Calculated properties

At the PET-OMAD-S (machine-learned potential) level, trigonal In$_3$P$_2$As (P3m1) shows a volume per atom of 26.3 Å^3/atom.